First-principles data

With r2SCAN on HSE06 geometries, we obtain for the Ti_Hf-Zr_Hf associate in monoclinic HfO2 (charge +1, spin 1/2, about C1 symmetry, nucleus: O with 1 Zr at 2.03 Å and 2 Hf at 2.07 to 2.15 Å, 2.75 Å from the atom with the most spin) (remark: in a test radical the isotropic part was over 25% off the all-electron value) an isotropic ¹⁷O hyperfine constant A_iso of -9.05 MHz and a uniaxial hyperfine constant b of the oxygen-17 nucleus (A∥ = a + 2b) of -8.73 MHz.

With DD-PBE0 on HSE06 geometries, we obtain for the point defect Pt_Si in zincblende Si0.5Ge0.5 (an ordered alloy, charge +1, spin 1/2, about C3v symmetry, nucleus: Pt with 4 Ge at 2.42 to 2.43 Å, part of the defect and with the most spin) (remark: sensitive to the k-mesh) a local spin population from Voronoi analysis of 0.203 electrons.

With r2SCAN+rVV10, we obtain for the etch step (*As)2(*AsF)GaF → the surface without it + GaF(g) (GaF leaving; once the site has reacted with 1 F2) on bare (110)-oriented GaAs substrate (1.35 nm² surface cell) a post-reaction outward dipole of the simulation cell minus that of the pre-reaction surface (any gas-phase product excluded) of 0.26 e Å.

With r2SCAN+rVV10, we obtain for the reaction In-O + HBr → In-Br + H-O of one molecule with one In-O bond in glassy InGaZnO4 (one 2.07 Å bond taken as a low-product site, its attacked In bound to 6 O and its leaving O bound to 1 Ga and 2 In at 98° and 159° to the bond) (remark: this method missed its lab check on reaction energies; a learned potential made the glass; other bonds change too; the search is unsure in glasses with a metal; the molecule falls apart with no barrier) a reaction Gibbs energy at 25 °C and 1 bar partial pressure of each gas of 0.28 eV, a reaction Gibbs energy at 400 °C and 1 bar partial pressure of each gas of 0.90 eV and a reaction Gibbs energy at 900 °C and 1 bar partial pressure of each gas of 1.71 eV.